monoclinic C6H18N2O6S2Zn(110) surface [C2/c], outermost layer H, subsurface C, O (out of HO), H (out of HO), Zn and S, from the bulk band edges by r²SCAN+rVV10 → electron affinity 1.17 eV
Fe2Se3S [Pm], (001) surface, ending in S over Fe, from the bulk band edges by HSE06 hybrid DFT → ionization potential 5.47 eV
ordered ferroelectric Hf0.5Zr0.5O2, Fe interstitial migration, 3+ charge state, unpaired electrons: 1 by r2SCAN meta-GGA (remark: If the spin changes on the way, to 3 unpaired electrons, the barrier in r2SCAN in the smaller cell could be as low as 2.37 eV; If the spin changes on the way, to 5 unpaired electrons, the barrier in r2SCAN could be as low as 2.23 eV; If the spin changes on the way, to 5 unpaired electrons, the barrier in HSE06 could be as low as 2.06 eV; this method missed its lab check) → migration barrier (along [1 0 0]) 3.12 eV
tetragonal NbO(PO4), (001) surface, outermost layer O (out of NbO), subsurface Nb (out of NbO) and 4 O by r2SCAN meta-GGA → surface energy 0.41 J/m²
cubic ordered Ga0.75Al0.25N [P-43m], Ga-site Ho (Ho_Ga) by r²SCAN with HSE06 band edges → unpaired electrons outside 4f shells (charge +1) 1, unpaired electrons outside 4f shells (charge 0) 0.00
CaTa2O6 [Pm-3], (100) surface, ending in half a plane of CaO2 over O by r2SCAN meta-GGA → mean surface energy 1.20 J/m², filled surface states above valence top 0.12 eV, mean tensile surface stress averaged over directions 1.7 N/m
monoclinic KBaYSi2O7 [P21/c], Si-site Al (Al_Si), site 4e at 0.33 0.73 0.38 by r²SCAN with HSE06 band edges → zero phonon line (electron capture at charge 0) 5.34 eV, relaxation energy (electron capture at charge 0) 0.88 eV, mean phonon energy (electron capture at charge 0) 56 meV, lower bound on the Huang Rhys factor (electron capture at charge 0) 15.7, classical barrier to nonradiative capture (electron capture at charge 0) 5.64 eV, emission peak if radiative (electron capture at charge 0) 4.46 eV
quartz (SiO2) [P3221], Si-site C (C_Si) by HSE06 hybrid DFT → zero phonon line (electron capture at charge +1) 7.04 eV, relaxation energy (electron capture at charge +1) 3.05 eV, mean phonon energy (electron capture at charge +1) 62 meV, lower bound on the Huang Rhys factor (electron capture at charge +1) 49.4, classical barrier to nonradiative capture (electron capture at charge +1) 1.30 eV, emission peak if radiative (electron capture at charge +1) 3.98 eV